First-principles data

## La5AgS8 [I-4], neutral S vacancy (site 1 of 2), 28-atom cell, from the pure elements
optB88-vdW results
remark: doubtful: it includes the strain energy of another functional's geometry
defect formation enthalpy ΔHf: 3.41 eV

## Sc2Ga5Al [Pbam], neutral Ga-on-Al antisite, 32-atom cell, from the pure elements
r2SCAN results
defect formation enthalpy ΔHf: 0.00 eV

## barium zirconium phosphide (BaZrP2) [R-3m, No. 166], neutral Li_i, 28-atom supercell, referenced to the pure elements
PET-OMAD-S (machine-learned potential) results
defect formation enthalpy ΔHf: -0.26 eV

## gold silver sulfide (AuAgS4) [P2/c, No. 13], neutral Ag_Au, 24-atom supercell, referenced to the pure elements
r2SCAN-L results
defect formation enthalpy ΔHf: 0.28 eV